First-principles data

When Ru2RhAl (P4/mmm) is calculated with PBEsol+SOC, the density of states within about 0.2 eV of the Fermi level is 1.295 states/eV per atom.